Calculated properties

Cs4K2SbP (space group P-6m2, no. 187) / PBEsol / elastic constant C33: 23.22 GPa / elastic constant C44: 5.26 GPa / Poisson's ratio (Hill average): 0.291 / longitudinal speed of sound in a polycrystal: 2.362 km/s / transverse speed of sound in a polycrystal: 1.282 km/s / elastic Debye temperature: 120.2 K